* slab model of the monoclinic Hf₀.₅Zr₀.₅O₂ (-111) surface (P21/c, free-standing, 6 cation layers), Hf and Zr in alternate planes, with 2 H2O taken up on each face, doped with 2 La for Hf and 1 O vacancy per 44 Å² cell, dopants in the middle layers: LDA on r2SCAN+rVV10 geometries (remark: not checked against measurements) reaction energy for La doping that consumes hexagonal La₂O₃ and yields monoclinic HfO₂ 0.775 eV per La
* CaF2 (Fm-3m), Rh on Ca's site: HSE06 (remark: a further charge may be stable) lowest stable defect charge state -3 e
* tetragonal titanium trialuminide (I4/mmm, tetragonal), isolated 1.83 nm thick (101) slab, D022, 21 layers thick, both faces Al-terminated, termination plane 0.87 Å over the next Al layer: r²SCAN relaxed interlayer spacing d_1,2 (layers numbered from the top) 0.718 angstrom, relaxed interlayer spacing d_2,3 (layers numbered from the top) 0.838 angstrom, relaxed interlayer spacing d_3,4 (layers numbered from the top) 0.953 angstrom
* amorphous Ga-Zn-O with Ga:Zn = 1:5, Zn atom (bonded to 4 O; 3.86 Å from the defect) at an O vacancy holding two H (charge +2; as one H on metal and a hydroxyl; the missing O was bonded to 4 Zn; nearest metals Zn at 1.9 Å, Zn at 1.9 Å, Zn at 2.3 Å, Zn at 2.9 Å and Zn at 3.1 Å): LAK on r2SCAN geometries (remark: such values missed their lab check; a learned potential made the glass) ⁶⁷Zn quadrupole coupling constant (C_Q) 21.0 MHz